Ba$_5$AuZn$_4$ [P4/mmm] by PET-MAD-S 1.6 (machine-learned potential) -> formation energy -0.3 eV/atom
C2H8ClNOGe [P-1] by r2SCAN+rVV10 -> formation energy -0.2 eV/atom